Simulation summary

## Fe2PtPd2Ni2 in C2/m
r2SCAN results
DOS near EF (about ±0.2 eV): 0.748 states/eV per atom
spin polarization P close to the Fermi level: -65.41 %
maximum site-projected spin moment: 3.295 Bohr magnetons

## orthorhombic AgSn2Se3 in Immm, -1% (001) biaxial strain
MS0 results
DOS near EF (about ±0.2 eV): 0.335 states/eV per atom